At the r2SCAN with HSE06 band edges level, a palladium interstitial defect (Pd_i) in CuAu-ordered GaAlAs2 (space group P-4m2) (ordered phase of the alloy, optimal growth conditions for incorporation, Pd chemical potential -0.75 eV relative to its elemental reference) (remark: a lower state may be missing; the defect may not keep this charge in a larger cell; an unsure finite-size correction; not checked against measurements) shows a formation energy at the VBM for charge state +3 of 2.52 eV.